According to TASK, an O vacancy with added F near the interface of SiO2 on Si0.5Ge0.5(001) strained to Si (0.3 Å into the Si0.5Ge0.5 from interface 1) (remark: one site in one model; a metastable level in HSE06; the same calculation in HSE06 missed its lab check) has a thermodynamic charge transition level ε(+1/0) referenced to the Si<sub>0.5</sub>Ge<sub>0.5</sub> valence band maximum of 0.22 eV and a thermodynamic charge transition level ε(0/-1) referenced to the Si<sub>0.5</sub>Ge<sub>0.5</sub> valence band maximum of 0.06 eV.